Compound & Symmetry & Method & Result \\
\hline
Zn$_2$AlO$_2$N & Cmc2$_1$, no. 36 & r²SCAN & ρ 5.00 g cm⁻³; formation energy with respect to competing phases 10 meV/atom; cohesive energy of the solid 4.53 eV/atom \\
Cu2CdSnTe2Se2 & C2 & r2SCAN+rVV10 & ρ 5.95 g cm⁻³; formation energy with respect to competing phases 24 meV/atom; cohesive energy of the solid 3.25 eV/atom \\
Heusler Co$_2$MnSb & Fm$\bar{3}$m, no. 225 & r²SCAN & ρ 9.18 g cm⁻³; formation energy with respect to competing phases -9 meV/atom; cohesive energy of the solid 3.97 eV/atom; electronic density of states at the Fermi level N(E$_F$) 0.20 per eV per atom \\
Ta-W compound Ta$_3$W$_{13}$ & Pm$\bar{3}$m, no. 221 & r²SCAN & ρ 18.79 g cm⁻³; formation energy with respect to competing phases 6 meV/atom; cohesive energy of the solid 8.04 eV/atom; electronic density of states at the Fermi level N(E$_F$) 0.33 per eV per atom \\